First-principles data

GFN1-xTB (tight binding) run on VTiN₂ (space group R3̄m), -2.4% uniaxial strain along [11-20] finished: strain energy = 3.252 meV per atom, uniaxial stress σ (positive in tension) = -6.145 GPa